Simulation summary

* AlN(10-10), with one F on each top Al and one H on each top N, surface F atom (bonded to Al, and to Mo of the adsorbate; level with the adsorbate-free surface's top heavy atom; one of 2 alike) beside intact adsorbed MoO2Cl2, coverage 1.08 × 10¹⁴ cm⁻²: PBEsol ΔSCF on r2SCAN+rVV10 geometries (remark: its lab check passed, but had no case like this) F 1s binding energy (referenced to the vacuum level of the adsorbate-free surface, calibrated to one measured line) 691.84 eV